Hf3MoZn2 [Cmmm, no. 65] by r2SCAN → ρ_ph(300 K) along the best-conducting direction (r2SCAN) 61.47 μΩ·cm
Pt3Cd2 [P4/m] by r2SCAN → ρ_ph(300 K) along the best-conducting direction (r2SCAN) 10.80 μΩ·cm, resistivity anisotropy ρ_max/ρ_min (r2SCAN) 1.26, ρ_ph(77 K) from Ziman's formula with r2SCAN 2.61 μΩ·cm, phonon-limited temperature coefficient of resistivity α (r2SCAN, 300 K) 0.344 % per K, Drude mean free time of electrons at 300 K from the r2SCAN functional 19.7 fs, intraband plasma energy at the r2SCAN level 4.45 eV